Calculated properties

the gas-phase reaction VO(NH2)3 → VO(NH2)2 + NH2 was studied in r2SCAN-D4//PBE0-D3(BJ) (remark: not checked against measurements), where its bond-breaking enthalpy at 298 K equals 315.3 kJ/mol.

A nitrogen-on-gallium antisite (N$_\text{Ga}$) in gallium nitride (GaN) (net spin 1 μB at charge -1 and 2 μB at charge -2) was studied in r2SCAN + one-dimensional multiphonon theory with HSE06 coupling (remark: the spin is unsure; such values missed their lab check badly, and real capture can be far faster), where its direct nonradiative multiphonon electron capture cross section at T = 300 K, initial charge state -1 equals 9.5e-20 cm².

The etch step F2(g) → F (on a further Si and a further Si) + F (on the site's own Si), with the surface's Si-Si parted (the first reaction of F2 near the Si-Si dimer bond of (*Ge)2(*SiH)SiH; Ge in place of two of the site's Si neighbours) on Si(100)-(2×1), with one H on each dimer atom (1.18 nm² cell) was studied in r2SCAN+rVV10 (remark: not checked against measurements), where its E(product) − E(separated reactants) equals -6.13 eV.

Within rev-vdW-DF2, the loss of one H atom from adsorbed CH$_{2}$C to the Al/Ir-terminated IrAl(110) surface, leaving CHC* and H* (remark: this method missed its lab check) is found to have an intrinsic activation energy of the surface step, from the adsorbed reactant of 1.06 eV.

Within GGA-PBEsol, off-center O on Re's site in Re2Al in I4/mmm (remark: not checked against measurements) is found to have an E$_{f}$ − E$_{f}$,min for O sites, Re-rich limit bounded by zero native defect formation energy of 1.59 eV, an E$_{f}$ − E$_{f}$,min for O sites, Al-rich limit bounded by zero native defect formation energy of 0.67 eV and a formation energy above that of the most favorable O site, for chemical potentials at the middle of their allowed range of 1.13 eV.

Within detailed balance with unit sticking on RPBE//rev-vdW-DF2, Ni/Si-terminated NiSi(111) with adsorbed CH$_{3}$C(CH$_{2}$)NH$_{2}$ (remark: the same calculation in rev-vdW-DF2 missed its lab check on binding energies) is found to have a log10 of the desorption rate constant in s⁻¹ at 200 °C of 7.5, a log10 of the desorption rate constant in s⁻¹ at 300 °C of 9.5 and a log10 of the desorption rate constant in s⁻¹ at 400 °C of 11.0.

Within scalar-relativistic MP2, an isolated neutral Cr–Nb atom pair (lowest electronic state found, relative to the separate atoms) (remark: not checked against measurements; less sure, as one determinant describes the pair poorly; far from CCSD(T), as second order isn't enough) is found to have a pair interaction energy at an interatomic distance of 1.4 Å of -1.127 eV, a pair interaction energy at an interatomic distance of 1.5 Å of -7.565 eV and a pair interaction energy at an interatomic distance of 1.6 Å of -11.24 eV.

Within r2SCAN+rVV10, the reaction H(g) → H(surface) on initially bare diamond(100), with symmetric dimers (2×1), after adsorbing 4.0 H per nm² (1.01 nm² cell) (remark: this method missed its lab check on metals; r2SCAN+rVV10's magnetism here may be an artefact) is found to have an integral reaction energy at this coverage, averaged from zero coverage of -4.41 eV.

An O atom (bonded to 3 Ga; 3.01 Å from the defect) at an O vacancy (charge 0; the missing O was bonded to 3 Ga; nearest metals Ga at 1.5 Å, Ga at 1.9 Å, Ga at 2.5 Å, Ga at 3.1 Å and Ga at 3.5 Å) in non-crystalline Ga-Zn oxide of metal composition Ga:Zn = 5:1 was studied in HSE06 on r2SCAN geometries (remark: such values missed their lab check; a learned potential made the glass), where its nuclear quadrupole coupling constant C_Q of ¹⁷O equals 5.98 MHz.

O/Al$_{3}$Ta(110) adlayer system with atomic O on the Al termination (1.4 nm² cell) was studied in RPBE//rev-vdW-DF2 (remark: not checked against measurements; the surface itself rearranges; may be far too high, as forms that rebuild the surface were set aside), where its adlayer formation energy per adsorbate at 21.5/nm², with gas-phase O$_{2}$ as the reference state equals -3.61 eV.

Within transition-state theory on r2SCAN+rVV10 (no better than guessing on published processes), the initial uptake of MoOCl4 after the inhibitor (dimethylamino)trimethylsilane (100 Pa; a full layer wherever it stays) on clean Mo(110) vs. amorphous SiO$_{2}$ with 4.1 OH/nm² (precursor at 10 Pa) (remark: this method missed its lab check on sticking probabilities; first steps on ideal surfaces, not a film's selectivity; one patch of a glass that a learned potential made; the slab has a lower form; this approach missed its lab check on selectivity; uptake on Mo(110) may be too high) is found to have a log10 of the ratio of the uptake rate on Mo(110) to that on SiO$_{2}$ at 250 °C of 18.9.

Within PBEsol ΔSCF on HSE06 geometries, a Si atom (bonded to 2 O at 1.62 Å and 2 N at 1.73 to 1.78 Å; 4.2 Å into the amorphous Si2N2O from the interface) in a stack of Si2N2O on Si(001) (remark: atoms' shifts narrowly missed their lab check; one small model of the interface; the frozen core made Si's shifts 12% too large in test molecules; includes this model's interface dipole) is found to have a silicon 2p binding energy minus its average over the interior of the Si layer of 2.99 eV, a Si 2p binding energy shift without final-state screening, measured from the average line inside the silicon of 1.38 eV and a final-state term of ΔE$_{B}$(Si 2p) relative to the mean line in the Si interior of 1.61 eV.